formula  space group  case  functional  remark  ²⁹Si isotropic hyperfine coupling constant [MHz]  A_dip(²⁹Si) (A∥ = A_iso + 2A_dip) [MHz]
4H-SiC  -  pair made of a carbon-on-silicon antisite and a phosphorus dopant on a silicon site, 4H polytype, charge 0, spin 1/2, on the quasi-cubic site of Si and the quasi-cubic site of Si, about C1 symmetry, nucleus: Si with 4 C at 1.88 to 1.90 Å, 2.68 Å from the atom with the most spin  HSE  this charge is never the stable one; the isotropic part lacks core polarization  -41.7  -2.67
diamond cubic Si  Fd-3m  Pt on Si's site next to interstitial Na, charge 0, spin 1/2, about C1 symmetry, nucleus: Si with 4 Si at 2.35 to 2.36 Å, 5.93 Å from the atom with the most spin  DD-PBE0 on HSE06 geometries  the ground state is unsure; the isotropic part lacks core polarization  -21.2  -3.70